Computed values

1. cubic Cl6CrCs2Tl in Fm-3m: r2SCAN+U+rVV10 density 4.04 g/cm³, energy above competing phases 6 meV/atom
2. monoclinic CoRh2Se4 in Cm: r2SCAN+rVV10 density 7.68 g/cm³, energy above competing phases 48 meV/atom, cohesive energy 4.34 eV/atom, states at Fermi level 0.04 per eV per atom
3. zirconium carbosulfide MAX phase in P6_3/mmc: DFT (PBE) density 6.07 g/cm³, energy above competing phases -127 meV/atom, cohesive energy 7.22 eV/atom, states at Fermi level 0.18 per eV per atom [measured: density 6.2 g/cm³ (theoretical density from lattice parameters)]
4. hexagonal FePd3 in P6_3/mmc: DFT (PBE) density 10.59 g/cm³, energy above competing phases -34 meV/atom, cohesive energy 4.11 eV/atom, states at Fermi level 0.54 per eV per atom
5. rhombohedral Cl6LiMoRb2 in R3: r2SCAN+U+rVV10 density 3.15 g/cm³, energy above competing phases 25 meV/atom
6. Zr5Rh3 in P63/mcm: r2SCAN meta-GGA density 8.26 g/cm³, energy above competing phases 14 meV/atom, cohesive energy 6.24 eV/atom, states at Fermi level 0.84 per eV per atom
7. orthorhombic BRuW in Cmcm: r2SCAN meta-GGA density 14.02 g/cm³, cohesive energy 6.95 eV/atom, states at Fermi level 0.44 per eV per atom
8. monoclinic Gd2MgMnO6 in P2_1/c: DFT (PBE) density 7.14 g/cm³, energy above competing phases -28 meV/atom, cohesive energy 5.99 eV/atom
9. tetragonal AlBN2 in I-42d: r2SCAN meta-GGA density 3.43 g/cm³, energy above competing phases 275 meV/atom, cohesive energy 6.07 eV/atom
10. tetragonal CsKO5SrW in P4/nmm: r2SCAN meta-GGA density 5.52 g/cm³, energy above competing phases 56 meV/atom, cohesive energy 5.29 eV/atom
11. VCoP in Pnma, no spin: r2SCAN meta-GGA density 6.97 g/cm³, cohesive energy 5.07 eV/atom, states at Fermi level 0.833 per eV per atom
12. monoclinic Ba13In4Ni2 in C2: r2SCAN meta-GGA density 4.17 g/cm³, energy above competing phases 112 meV/atom, cohesive energy 2.57 eV/atom
13. orthorhombic Bi2K2LiSc in Ibam: DFT (PBE) density 4.36 g/cm³, energy above competing phases -71 meV/atom, cohesive energy 2.68 eV/atom
14. hexagonal BABF in P6_3/m: r2SCAN+rVV10 density 4.55 g/cm³, energy above competing phases -20 meV/atom, cohesive energy 6.33 eV/atom
15. pyrite-type cobalt phosphosulfide: DFT (PBE) density 5.10 g/cm³, energy above competing phases 12 meV/atom, cohesive energy 4.43 eV/atom [measured: CoPS (pyrite-type derivative, tetragonal): density 5.08 g/cm³ (298 K, X-ray density)]
16. TeO2 in P62: r2SCAN meta-GGA density 4.89 g/cm³, cohesive energy 3.62 eV/atom [measured: TeO2 (P41212): density 5.9 g/cm³, cohesive energy 3.57 eV per atom (heats of formation)]
17. zinc-blende CdTe in F-43m: r2SCAN meta-GGA density 5.65 g/cm³, energy above competing phases -333 meV/atom, cohesive energy 2.24 eV/atom [measured: density 5.854 g/cm³ (given as specific gravity), cohesive energy 94.6 kcal/mol (atomization energy per formula unit)]
18. Ba3CaBiI5 in Cmmm: vdW-DF-cx density 4.47 g/cm³, energy above competing phases 102 meV/atom
19. HfN in Pm-3m: r2SCAN meta-GGA density 11.19 g/cm³, energy above competing phases 1071 meV/atom, cohesive energy 6.42 eV/atom, states at Fermi level 0.67 per eV per atom [measured: HfN (Fm-3m): density 14 g/cm³ (theoretical density), cohesive energy 371 kcal/mol]
20. rhombohedral Ag3As4La3 in R-3m: r2SCAN+rVV10 density 7.13 g/cm³, energy above competing phases 37 meV/atom, cohesive energy 4.53 eV/atom
21. CsGdSiO4 in I-4: r2SCAN meta-GGA density 4.03 g/cm³, cohesive energy 5.99 eV/atom
22. AuBP2 in P42/ncm: r2SCAN meta-GGA density 6.67 g/cm³, cohesive energy 4.40 eV/atom
23. CNBr in Pmmn: r2SCAN+rVV10 density 2.76 g/cm³, energy above competing phases 531 meV/atom, cohesive energy 4.15 eV/atom [measured: density 2.015 g/cm³ (293 K)]
24. trigonal calcium chloride in P-3m1: vdW-DF3-opt2 density 2.26 g/cm³, energy above competing phases 28 meV/atom [measured: CaCl2 (hydrophilite, Pnnm): density 2.15 g/cm³]
25. orthorhombic Cs2Te3 in Cmc2_1: r2SCAN+rVV10 density 4.83 g/cm³, energy above competing phases -15 meV/atom, cohesive energy 2.74 eV/atom
26. cubic IrPSe in P2_13: r2SCAN meta-GGA density 10.13 g/cm³, energy above competing phases 18 meV/atom, cohesive energy 5.09 eV/atom [measured: density 10.3 g/cm³ (pyrite type, 298 K, ordered, X-ray density)]
27. cubic silicon dicarbodiimide in Pn-3m: r2SCAN meta-GGA density 1.23 g/cm³, energy above competing phases 222 meV/atom, cohesive energy 5.79 eV/atom
28. monoclinic BaIn2Mg2N4 in C2/m: r2SCAN meta-GGA density 5.70 g/cm³, cohesive energy 3.85 eV/atom
29. triclinic aluminium titanate in P-1: r2SCAN+rVV10 density 4.07 g/cm³, cohesive energy 6.69 eV/atom [measured: Al2TiO5 (orthorhombic, Cmcm): density 3.67 g/cm³ (298 K)]
30. RbPt4P in P4/mmm: r2SCAN meta-GGA density 11.55 g/cm³, energy above competing phases 100 meV/atom, cohesive energy 4.69 eV/atom, states at Fermi level 0.21 per eV per atom
31. tetragonal BeMnRh2 in P4/mmm: DFT (PBE) density 9.26 g/cm³, energy above competing phases 12 meV/atom, cohesive energy 5.19 eV/atom, states at Fermi level 0.85 per eV per atom
32. monoclinic CdFeO2 in C2/m: r2SCAN+U density 7.11 g/cm³, energy above competing phases 62 meV/atom, states at Fermi level 0.01 per eV per atom